DFT results

With r2SCAN, we obtain for Cu2ZnAl2 (Pmmn) a formation energy of -0.18 eV/atom.
With r2SCAN+rVV10, we obtain for BiMnIn2Se6 (C2/c, no. 15) a states at the Fermi level of 0.13 per eV per atom.